DFT results

tetragonal Au$_{5}$Sn$_{4}$ (001) in No. 87, 4.1 Å thin film; DFT (r2SCAN) (remark: doubtful: it includes the strain energy of another functional's geometry); specific surface energy 0.6 J m-2